We ran DD-r2SCAN on In on Sn's site in rutile SnO2 (P42/mnm) (net spin 1 μB at charge 0 and 0 μB at charge -1) (remark: such values missed their lab check) and found that its classical (Franck-Condon) emission energy for radiative electron capture at charge 0 is 1.44 eV and its E_opt (vertical), hole photoionization to the valence band from charge 0 is 2.55 eV. We ran HSE06 on the arsenic vacancy (V_As) close to the interface of gallium-terminated GaAs(001) with HfO2 (distance into GaAs from interface 1 of 7.6 Å, interface 1 being the upper (001) face of GaAs with cation termination, against HfO2, neighbours 4 Ga) (remark: one site in one model; this method missed its lab check) and found that its effective correlation energy U for defect charge q = +2 is -0.44 eV, its effective correlation energy U for defect charge q = +1 is 1.12 eV and its effective correlation energy U for defect charge q = 0 is -0.14 eV. We ran LDA on a 5-layer stack of H-MoTe2 in AbA BcB CaC BcB AbA stacking (stacking order: bottom → top, anions: uppercase) (remark: not checked against measurements) and found that its in-plane lattice parameter a constrained to the monolayer value is 3.465 Å, its Δφ (electrostatic potential in vacuum, above minus below) is 0.0 mV and its out-of-plane polarization P_2D (positive upward) is 0.000 pC/m. We ran r2SCAN ΔSCF on r2SCAN+rVV10 geometries on a Sn atom (in C4H13N2OSn; bonded to 2 N and O, and to 2 O of the surface) of the adsorbed product of the step O-Sn(NMe2)3* + H2O → O-Sn(NMe2)2(OH)* + HNMe2 (earlier: Sn(NMe2)4 binds at O-H and loses NMe2 as HNMe2) on (-111)-oriented monoclinic HfO2 after surface hydroxylation (2.3 × 10¹⁴ terminal and 2.3 × 10¹⁴ bridging OH groups/cm²) (0.76 nm⁻² coverage) (remark: its lab check passed, but had no case like this; its calibration, in a metal, may not carry over; the product may have lower forms) and found that its binding energy Eb of the tin 3d5/2 level with respect to the vacuum level of the surface without adsorbates (calibrated to one measured line) is 491.64 eV. We ran B3LYP-D4/C-PCM with no outer waters on [GaF3(OH)(H2O)]⁻ in aqueous solution (TBPY-5 geometry, singlet spin state) and found that its d(O–H) of the most positively charged hydrogen is 0.972 Å, its vibrational ZPE is 110.9 kJ/mol and its coordination number of gallium is 5. We ran rev-vdW-DF2 on MoCl4* → MoCl3* + Cl* on H-precovered, Si-terminated Mo3Si(110) (14.8 H/nm²) (lateral cell area: 1.35 nm²) (remark: this method missed its lab check on clean surfaces' barriers; an adsorbed state may be short-lived; the saddle has no imaginary mode on a rigid slab; the layer rearranges into a higher form than its reference, and a lower one may exist) and found that its energy barrier for the surface reaction from the adsorbed initial state is 0.46 eV. We ran G0W0@ωB97X-D3(BJ)//ωB97X-D3(BJ) on gaseous Cu(OAc)2 (name: bis(acetato)copper) (remark: not checked against measurements) and found that its ionisation energy of occupied level 19, counted from the highest, degenerate levels grouped is 14.6 eV, its ionisation energy of occupied level 20, counted from the highest, degenerate levels grouped is 14.7 eV, its ionisation energy of occupied level 21, counted from the highest, degenerate levels grouped is 16.2 eV, its ionisation energy of occupied level 22, counted from the highest, degenerate levels grouped is 16.3 eV, its ionisation energy of occupied level 23, counted from the highest, degenerate levels grouped is 16.3 eV and its ionisation energy of occupied level 24, counted from the highest, degenerate levels grouped is 16.5 eV. When the aqueous-phase reaction of HF2⁻ and NH4⁺ with the silicon cluster model SiF3-SiH3 that breaks the Si–Si bond (extra explicit H2O: 3, etchant: 1 mol/L, preassociated, mechanism: associative) is calculated with r2SCAN-D4/SMD//B3LYP-D4 (remark: this method missed its lab check; the change with temperature is unreliable), the log₁₀(k_TST/s⁻¹) per bond (80 °C, [preassociated etchant] = 1 M) is 4.9. We ran RPBE//rev-vdW-DF2 on Rh(acac)2 on Rh(100) (acac: acetylacetonate) (remark: the same calculation in rev-vdW-DF2 missed its lab check) and found that its formation energy referenced to solid Rh and gas-phase CH4, H2O and H2 is 13.60 eV. When the v_Ge–As_Ge complex in diamond-cubic Ge (Fd-3m, no. 227) (at the measured lattice, charge 0, spin 1/2, about Cs symmetry, nucleus: Ge with 4 Ge at 2.45 to 2.46 Å, 4.18 Å from the atom with the most spin) is calculated with DD-PBE0 on HSE06 geometries (remark: probably depends on the cell's size; sensitive to the k-mesh; rough, as it's sensitive to the k-mesh; the isotropic part lacks core polarization), the isotropic ⁷³Ge hyperfine constant is -5.30 MHz and the ⁷³Ge axial hyperfine parameter b (defined by A∥ = a + 2b) is -1.83 MHz. We ran PBEsol ΔSCF on r2SCAN geometries on a Ta_Ga center in CuAu-type In0.5Ga0.5As (In and Ga in alternate (001) planes (the real alloy is mostly random), charge +2, atom: As with 1 Ta at 2.47 Å, 1 Ga at 2.56 Å and 2 In at 2.70 Å, 2.5 Å from the defect) (remark: such values missed their lab check; one k-point can split like atoms by about 0.3 eV; less sure, as charge may have moved towards the hole) and found that its EB(As 3d) − EB(As 3d, perfect crystal) is 0.42 eV. When an added Ir atom in a-GeS2 (in charge state +1, mean value across supercells) is calculated with HSE06 on r2SCAN geometries (remark: not checked against measurements; a learned potential made the glass; the guest binds to a flaw of the glass in some cells; a lower path may be missing), the energy barrier to migrate 10 Å from the most stable site is 3.09 eV. When an O atom (neighbours Ga at 1.79 Å (which has 4 O), Ga at 1.88 Å (5 O), Ga at 2.21 Å (5 O); 3.57 Å from the defect) at an O vacancy (charge +2; the missing O was bonded to 1 In, 2 Ga and 1 Zn; nearest metals In at 2.4 Å, Ga at 2.5 Å, Zn at 2.7 Å, Ga at 2.8 Å and Zn at 3.2 Å) in amorphous oxide with a metal composition of In:Ga:Zn = 1:4:1 (broadening width 1 eV, energies corrected to reproduce the experimental peak in ZnO) is calculated with r2SCAN with a full core hole (remark: not checked against measurements; a learned potential made the glass; includes a lasting rearrangement of the glass), the O K-edge absorption intensity at the top of peak 1 of 3 (as a cross section) is 1.21 Mb, the O K-edge XAS intensity at the top of peak 2 of 3 (as a cross section) is 0.71 Mb and the oxygen K-edge X-ray absorption cross section at peak 3 of 3 is 0.45 Mb. When the protolytic elimination of CH4 from SiH(CH3)2(OH) + H2O to form SiH(CH3)(OH)2 in the gas phase is calculated with PW6B95-D3(BJ)//ωB97X-D3(BJ), the enthalpy change of the reaction at 298 K is -115.1 kJ/mol. When an Ag_i center in corundum-type Ga2O3 is calculated with r2SCAN with HSE06 band edges (remark: a lower state may be missing; less sure for a partly filled d or f shell; the host's gap may be too narrow), the (+/2+) level relative to the valence band maximum is 1.99 eV and the (+/2+) level's depth below the conduction band minimum is 2.65 eV. When the loss of one Cl atom from adsorbed SiClF3 to the Co/Si-terminated CoSi2(110) surface, leaving SiF3* and Cl* is calculated with r2SCAN+rVV10//rev-vdW-DF2 (remark: the same calculation in rev-vdW-DF2 missed its lab check), the energy barrier for the surface reaction from the adsorbed initial state is 0.59 eV and the ETS relative to the gas-phase reactant is 0.21 eV.